Simulation summary

Task: estimate the HSE06 result for InTe (Fm-3m) (at 1.5 GPa).
Answer: N(E) within ~0.2 eV of E$_F$ 0.414 states/eV per atom and mean Fermi speed 11.03 10⁵ m/s